Simulation summary

ordered Mg0.5Cd0.5Te (P3m1, no. 156), electron transport / r²SCAN with spin–orbit coupling / Seebeck coefficient at 600 K (doping 1e+18 per cm³) -594 μV/K / Seebeck coefficient at 600 K (doping 1e+19 per cm³) -397 μV/K / Seebeck coefficient at 600 K (doping 1e+20 per cm³) -205 μV/K / Seebeck coefficient at 600 K (doping 1e+21 per cm³) -59 μV/K
ThOS (P4/nmm, no. 129), electron transport / r²SCAN with spin–orbit coupling / Seebeck coefficient at 600 K (doping 1e+18 per cm³) -504 μV/K / Seebeck coefficient at 600 K (doping 1e+19 per cm³) -308 μV/K / Seebeck coefficient at 600 K (doping 1e+20 per cm³) -132 μV/K
CaP2 (P2_1/c, no. 14), valence-band holes / HSE06 with spin–orbit coupling / Seebeck coefficient at 600 K (doping 1e+18 per cm³) 561 μV/K / Seebeck coefficient at 600 K (doping 1e+19 per cm³) 364 μV/K / Seebeck coefficient at 600 K (doping 1e+20 per cm³) 180 μV/K / Seebeck coefficient at 600 K (doping 1e+21 per cm³) 66 μV/K
As2P (C2/m, no. 12), valence-band holes / HSE06 with spin–orbit coupling / Seebeck coefficient at 600 K (doping 1e+18 per cm³) 607 μV/K / Seebeck coefficient at 600 K (doping 1e+19 per cm³) 410 μV/K / Seebeck coefficient at 600 K (doping 1e+20 per cm³) 221 μV/K / Seebeck coefficient at 600 K (doping 1e+21 per cm³) 81 μV/K